DFT results

Crystal & System & Method & Shortest nonbonded distance from adsorbate Ga to surface Se [Å] \\
\hline
GaEt3 adsorbed on a free monolayer of WSe2 & coverage 0.66 per nm², intact & r²SCAN+rVV10 & 3.25 \\